Simulation summary

crystal & case & method & remark & result \\
\hline
gas-phase reaction NbCl5(NCMe) → NbCl5 + MeCN & NCMe: acetonitrile & a collision-limit estimate on PBE0-D3(BJ) & not checked against measurements & log10 of an upper bound on the high-pressure rate constant in s⁻¹ (200 °C) 9.8; log10 of an upper bound on the high-pressure rate constant in s⁻¹ (300 °C) 11.1; log10 of an upper bound on the high-pressure rate constant in s⁻¹ (400 °C) 12.1 \\
gas-phase reaction [Li(OMe)]2 → 2 Li(OMe) & - & a collision-limit estimate on ωB97M(2)//PBE0-D3(BJ) & not checked against measurements & log10 of an upper bound on the high-pressure rate constant in s⁻¹ (400 °C) -1.3 \\
the gas-phase reaction [AlMe2(OMe)]2 → 2 AlMe2(OMe) & - & a collision-limit estimate on r2SCAN-D4//PBE0-D3(BJ) & not checked against measurements & log10 of an upper bound on the high-pressure rate constant in s⁻¹ (200 °C) -6.2; log10 of an upper bound on the high-pressure rate constant in s⁻¹ (300 °C) -1.5; log10 of an upper bound on the high-pressure rate constant in s⁻¹ (400 °C) 1.7 \\